[DFT (r2SCAN)] rhenium at the Σ5 (001) twist grain boundary in body-centered cubic molybdenum, solute concentration at the boundary of 1 atom/0.99 nm² (remark: not checked against measurements): solute energy at the fracture surface, left in place after cleavage, relative to substitutional solution in bulk Mo (negative = segregates) = -0.01 eV